Computed values

At the ωB97M-V/SMD//B3LYP-D4 with no outer waters level, aqueous-phase [Sc(HPO4)(H2O)5]+ (pentagonal bipyramidal, singlet, ligand bound by 2 phosphoryl O, protonated at phosphoryl O; ligand, in any protonation state: phosphate) shows a Sc IAO atomic charge of 1.42 e, an IAO charge on the HPO4 ligand of -1.37 e, an average IAO charge per water ligand of 0.19 e and a q_IAO(most positive H) of 0.445 e.